DFT results

Task: estimate the Meep, on r²SCAN result for tetragonal Ta$_4$FeGa (#124) (gap: HSE06).
Answer: mask's difference in best focus between two pitches 5.4 nm and contrast of the mask's dense lines 95.1 %

Q: What does Meep, on r²SCAN give for ThPd4 (Imma) (gap: HSE06)?
A: The mask's difference in best focus between two pitches is 11.2 nm and the contrast of the mask's dense lines is 91.8 %.